| Crystal | Space group | System | Functional | Remark | Result |
|---|---|---|---|---|---|
| gas-phase electron-impact dissociative ionization CF$_3$OCH$_3$ + e⁻ → F⁺ + CH$_3$OCF$_2$ + 2e⁻ | - | parent molecule: methyl trifluoromethyl ether | r²SCAN-D4//ωB97X-D3(BJ) | - | 0 K thermochemical threshold energy 22.83 eV |
| Zn in the Σ5 (001) twist grain boundary of FCC Cu | - | Γ = 1/0.64 atoms/nm² | DFT (PBEsol) | only its sign in r2SCAN was checked against measurements | Δ(2γ_int) per solute atom in the Rice-Wang model, solute at its most stable site on either fracture surface (negative = embrittling) -0.16 eV |
| monoclinic IGZO | P2/m | Co incorporated on the Ga sublattice, ordered cation distribution, stable (not metastable) configuration for each charge state | DD-r²SCAN | the spin is unsure; not checked against measurements | (+1/0) defect level above the top of the valence band 0.66 eV; pressure derivative of the (+1/0) level position above the valence-band maximum 3 meV/GPa; ∂(E$_{CBM}$ − ε(+1/0))/∂P 20 meV/GPa |
| amorphous indium gallium zinc oxide (In:Ga:Zn = 3:1:2 in atomic ratio) with interstitial hydrogen | - | E$_F$ − E$_{CBM}$ = 0, Δμ = 0 with respect to ½H$_2$ | HSE06 (relaxed in HSE06) | a learned potential made the glass; not checked against measurements; some of its traps are shallow in r2SCAN, and may ionise in a larger cell | standard deviation of the formation energy over sites, charge state -1 0.49 eV |